Simulation summary

We ran DFT (r2SCAN) on PtZnGe (space group P4/nmm) and found that its smallest zinc–zinc separation d_min is 2.52 Å and its nearest-neighbour bond length d(Pt–Ge) is 2.60 Å.
When Cs3Al2H9 (space group P6_3/mmc) is calculated with DFT (r2SCAN), the nearest-neighbour bond length d(Al–H) is 1.68 Å and the nearest-neighbour bond length d(Cs–H) is 3.02 Å.